DFT results

otherwise H-covered Si(110), reaction Ge2H6(g) → GeH3* + GeH3* (dissociative adsorption) at two bonded surface atoms (bare Si and bare Si), 1.25 nm² cell; HSE06-D3(BJ)//r2SCAN+rVV10 (remark: r2SCAN+rVV10 missed its lab check on barriers; other bonds change too; the product isn't quite the equation's); reverse barrier: 1.13 eV